## Rb3RhF6 [P-1, triclinic], neutral fluorine-site vacancy (V_F) (site 1 of 3), periodic cell with 30 atoms
PBEsol results
mean outward relaxation of the nearest neighbours around the defect: -0.259 Å
largest displacement of a host atom: 0.541 Å

## NaRuPb2O6 [P21/c], (001) surface, 12.1 Å film
PBEsol results
DOS near E_F (about ±0.2 eV): 0.290 states/eV per atom
spin polarisation in the vicinity of the Fermi level: 45.77 %
maximum spin magnetic moment on a single atom: 0.795 μB